At the r²SCAN + spin-orbit coupling level, monoclinic Tl2SrBr4 (C2/m, No. 12) shows a spin-splitting energy ΔE (VB) of 0.00 meV, a valence-band spin-splitting constant of 0.00 eV Å, a spin-orbit-induced spin splitting in the conduction band of 0.00 meV and a conduction band spin splitting parameter αc of 0.00 eV Å.
At the r²SCAN + spin-orbit coupling level, alluaudite-type Na3In2(PO4)3 shows a spin-splitting energy ΔE (VB) of 0.00 meV, a valence-band spin-splitting constant of 0.00 eV Å, a spin-orbit-induced spin splitting in the conduction band of 0.00 meV and a conduction band spin splitting parameter αc of 0.00 eV Å.
At the r²SCAN + spin-orbit coupling level, rhombohedral Na3MoO3F3 (R3, No. 146) shows a spin-splitting energy ΔE (VB) of 6 meV and a spin-orbit-induced spin splitting in the conduction band of 0.00 meV.
According to r²SCAN + spin-orbit coupling, monoclinic Rb2SrP2O7 (C2/c, No. 15) has a spin-splitting energy ΔE (VB) of 0.00 meV, a valence-band spin-splitting constant of 0.00 eV Å, a spin-orbit-induced spin splitting in the conduction band of 0.00 meV and a conduction band spin splitting parameter αc of 0.00 eV Å.
According to r²SCAN + spin-orbit coupling, monoclinic RbH2PO3S (Cm, No. 8) has a spin-splitting energy ΔE (VB) of 24 meV, a valence-band spin-splitting constant of 0.16 eV Å and a spin-orbit-induced spin splitting in the conduction band of 0.00 meV.
According to r²SCAN + spin-orbit coupling, rhombohedral RbIO3 (R3m, No. 160) has a spin-splitting energy ΔE (VB) of 60 meV, a valence-band spin-splitting constant of 0.40 eV Å, a spin-orbit-induced spin splitting in the conduction band of 84 meV and a conduction band spin splitting parameter αc of 0.80 eV Å.
At the r²SCAN + spin-orbit coupling level, K2NaP (P63/mmc) shows a spin-splitting energy ΔE (VB) of 0.00 meV, a valence-band spin-splitting constant of 0.00 eV Å, a spin-orbit-induced spin splitting in the conduction band of 0.00 meV and a conduction band spin splitting parameter αc of 0.00 eV Å.
According to r²SCAN + spin-orbit coupling, monoclinic Rb3La2YSe6 (C2/m, No. 12) has a spin-splitting energy ΔE (VB) of 0.00 meV, a valence-band spin-splitting constant of 0.00 eV Å, a spin-orbit-induced spin splitting in the conduction band of 0.00 meV and a conduction band spin splitting parameter αc of 0.00 eV Å.
At the r²SCAN + spin-orbit coupling level, Na3Ga(HPO4)(PO4)(OH) (C2/m) shows a spin-splitting energy ΔE (VB) of 0.00 meV, a valence-band spin-splitting constant of 0.00 eV Å, a spin-orbit-induced spin splitting in the conduction band of 0.00 meV and a conduction band spin splitting parameter αc of 0.00 eV Å.
At the r²SCAN + spin-orbit coupling level, monoclinic CsAg(NO3)2 (C2/m, No. 12) shows a spin-splitting energy ΔE (VB) of 0.00 meV, a valence-band spin-splitting constant of 0.00 eV Å, a spin-orbit-induced spin splitting in the conduction band of 0.00 meV and a conduction band spin splitting parameter αc of 0.00 eV Å.
According to r²SCAN + spin-orbit coupling, orthorhombic Ag2CrO4 (Fddd, No. 70) has a spin-splitting energy ΔE (VB) of 0.00 meV, a valence-band spin-splitting constant of 0.00 eV Å, a spin-orbit-induced spin splitting in the conduction band of 0.00 meV and a conduction band spin splitting parameter αc of 0.00 eV Å.
According to r²SCAN + spin-orbit coupling, monoclinic C10H5Cl4NS2 (P2_1, No. 4) has a spin-splitting energy ΔE (VB) of 0.00 meV and a spin-orbit-induced spin splitting in the conduction band of 0.00 meV.
At the r²SCAN + spin-orbit coupling level, MgCdGe2P4 (I-4) shows a spin-splitting energy ΔE (VB) of 0.00 meV and a spin-orbit-induced spin splitting in the conduction band of 8 meV.
At the r²SCAN + spin-orbit coupling level, MgHgS2 (P3m1) shows a spin-splitting energy ΔE (VB) of 8 meV, a valence-band spin-splitting constant of 0.10 eV Å, a spin-orbit-induced spin splitting in the conduction band of 0.00 meV and a conduction band spin splitting parameter αc of 0.07 eV Å.
At the r²SCAN + spin-orbit coupling level, orthorhombic IrPSe (Pca2_1, No. 29) shows a spin-splitting energy ΔE (VB) of 99 meV, a spin-orbit-induced spin splitting in the conduction band of 8 meV and a conduction band spin splitting parameter αc of 0.18 eV Å.
At the r²SCAN + spin-orbit coupling level, tetragonal PaI4F (I4/m, No. 87) shows a spin-splitting energy ΔE (VB) of 0.00 meV, a valence-band spin-splitting constant of 0.00 eV Å, a spin-orbit-induced spin splitting in the conduction band of 0.00 meV and a conduction band spin splitting parameter αc of 0.00 eV Å.
According to r²SCAN + spin-orbit coupling, monoclinic Li2P3 (C2/m, No. 12) has a spin-splitting energy ΔE (VB) of 0.00 meV, a valence-band spin-splitting constant of 0.00 eV Å, a spin-orbit-induced spin splitting in the conduction band of 0.00 meV and a conduction band spin splitting parameter αc of 0.00 eV Å.
According to r²SCAN + spin-orbit coupling, monoclinic CaBr2·2H2O (C2/m, No. 12) has a spin-splitting energy ΔE (VB) of 0.00 meV, a valence-band spin-splitting constant of 0.00 eV Å, a spin-orbit-induced spin splitting in the conduction band of 0.00 meV and a conduction band spin splitting parameter αc of 0.00 eV Å.
At the r²SCAN + spin-orbit coupling level, orthorhombic ordered Cs0.75K0.25Br (Cmmm, No. 65) shows a spin-splitting energy ΔE (VB) of 0.00 meV, a valence-band spin-splitting constant of 0.00 eV Å, a spin-orbit-induced spin splitting in the conduction band of 0.00 meV and a conduction band spin splitting parameter αc of 0.00 eV Å.
At the r²SCAN + spin-orbit coupling level, monoclinic C10H12N2O5S (P2_1, No. 4) shows a spin-splitting energy ΔE (VB) of 0.00 meV and a spin-orbit-induced spin splitting in the conduction band of 0.00 meV.
According to r²SCAN + spin-orbit coupling, triclinic C9H5ClN2O2 (P-1, No. 2) has a spin-splitting energy ΔE (VB) of 0.00 meV, a valence-band spin-splitting constant of 0.00 eV Å, a spin-orbit-induced spin splitting in the conduction band of 0.00 meV and a conduction band spin splitting parameter αc of 0.00 eV Å.
According to r²SCAN + spin-orbit coupling, cubic Cs2ZnOs(CN)6 (Fm-3m, No. 225) has a spin-splitting energy ΔE (VB) of 0.00 meV, a valence-band spin-splitting constant of 0.00 eV Å, a spin-orbit-induced spin splitting in the conduction band of 0.00 meV and a conduction band spin splitting parameter αc of 0.00 eV Å.
According to r²SCAN + spin-orbit coupling, C13H11N3O3 (Pc) has a spin-splitting energy ΔE (VB) of 0.00 meV and a spin-orbit-induced spin splitting in the conduction band of 0.00 meV.
According to r²SCAN + spin-orbit coupling, monoclinic AgInMoO5 (C2/c, No. 15) has a spin-splitting energy ΔE (VB) of 0.00 meV, a valence-band spin-splitting constant of 0.00 eV Å, a spin-orbit-induced spin splitting in the conduction band of 0.00 meV and a conduction band spin splitting parameter αc of 0.00 eV Å.
According to r²SCAN + spin-orbit coupling, Bi2RhS4Cl (C2/m) has a spin-splitting energy ΔE (VB) of 0.00 meV, a valence-band spin-splitting constant of 0.00 eV Å, a spin-orbit-induced spin splitting in the conduction band of 0.00 meV and a conduction band spin splitting parameter αc of 0.00 eV Å.
At the r²SCAN + spin-orbit coupling level, monoclinic ThSnTe3 (P2_1/m, No. 11) shows a spin-splitting energy ΔE (VB) of 0.00 meV, a valence-band spin-splitting constant of 0.00 eV Å, a spin-orbit-induced spin splitting in the conduction band of 0.00 meV and a conduction band spin splitting parameter αc of 0.00 eV Å.
According to r²SCAN + spin-orbit coupling, trigonal Ba3Te2S (P-3m1, No. 164) has a spin-splitting energy ΔE (VB) of 0.00 meV, a valence-band spin-splitting constant of 0.00 eV Å, a spin-orbit-induced spin splitting in the conduction band of 0.00 meV and a conduction band spin splitting parameter αc of 0.00 eV Å.
According to r²SCAN + spin-orbit coupling, triclinic C10H13NO2S (P-1, No. 2) has a spin-splitting energy ΔE (VB) of 0.00 meV, a valence-band spin-splitting constant of 0.00 eV Å, a spin-orbit-induced spin splitting in the conduction band of 0.00 meV and a conduction band spin splitting parameter αc of 0.00 eV Å.
According to r²SCAN + spin-orbit coupling, CsAg3SeS (P3m1) has a spin-splitting energy ΔE (VB) of 0.00 meV and a spin-orbit-induced spin splitting in the conduction band of 0.00 meV.
At the r²SCAN + spin-orbit coupling level, SiO2 (P21/c) shows a spin-splitting energy ΔE (VB) of 0.00 meV, a valence-band spin-splitting constant of 0.00 eV Å, a spin-orbit-induced spin splitting in the conduction band of 0.00 meV and a conduction band spin splitting parameter αc of 0.00 eV Å.
At the r²SCAN + spin-orbit coupling level, C15H15F2N3O4S (P-1) shows a spin-splitting energy ΔE (VB) of 0.00 meV, a valence-band spin-splitting constant of 0.00 eV Å, a spin-orbit-induced spin splitting in the conduction band of 0.00 meV and a conduction band spin splitting parameter αc of 0.00 eV Å.
At the r²SCAN + spin-orbit coupling level, Rb2LiPaTe4 (P2/m) shows a spin-splitting energy ΔE (VB) of 0.00 meV, a valence-band spin-splitting constant of 0.00 eV Å, a spin-orbit-induced spin splitting in the conduction band of 0.00 meV and a conduction band spin splitting parameter αc of 0.00 eV Å.